First-principles data

crystal & space group & case & theory & remark & defect formation energy [eV] \\
\hline
orthorhombic Ga4Cu3InO8 & Pmm2, no. 25 & neutral In on the Ga site (site 1 of 2), 32-site supercell, all Δμ = 0 relative to the elemental phases & GGA-PBEsol & - & 1.54 \\
trigonal MoNb2ZrS8 & P3m1, no. 156 & neutral Mo on the S site (site 4 of 8), 36-site supercell, all Δμ = 0 relative to the elemental phases & HSE & doubtful: it includes the strain energy of another functional's geometry & 3.52 \\
Pt7Ag5 & Pmm2 & neutral Pt-on-Ag antisite (next to 5 Ag and 7 Pt), 36-atom cell, Pt-rich & OFR2 & doubtful: it includes the strain energy of another functional's geometry & 0.18 \\
monoclinic TiZrGe2O8 & Cm, no. 8 & neutral H interstitial, 36-site supercell, all Δμ = 0 relative to the elemental phases & r²SCAN & - & 0.70 \\